{"formula": "originally adsorbate-free (001) facet of anatase TiO2 after an uptake of 10.9 HF per nm²", "case": "cell area 1.28 nm²", "xc": "r2SCAN+rVV10", "remark": "a rebuilt layer, which a real surface needn't reach; from a provisional projection; the starting surface has a lower form", "initial-state average ICOHP of the back bonds to Ti left unbroken, for surface O that gains 2 added H neighbours [eV]": -5.30, "final-state average ICOHP of the unbroken back bonds to Ti of surface O atoms having 2 added H neighbours [eV]": -4.35}